First-principles data

Formula & Symmetry & System & Functional & Result \\
\hline
Al$_{3}$As$_{2}$P & No. 156 & - & PBEsol & bulk elastic modulus 77 GPa \\
Br$_{3}$CsCu$_{2}$ & No. 63 & +1% uniaxial strain along [010], other dimensions held & r2SCAN & m$_{e}$* 0.36 m₀ \\
O$_{6}$Sb$_{2}$Sn & No. 146 & R3 order with 50% unlike pairs & PBEsol & lattice parameter a 5.641 angstrom; c lattice constant 14.73 angstrom; mass density 5.625 g/cm^3; average nearest-neighbor distance 2.039 angstrom \\
AgCd$_{4}$Rh & No. 139 & - & MACE-MPA-0 (machine-learned potential) & E$_{f}$ -0.1 eV per atom \\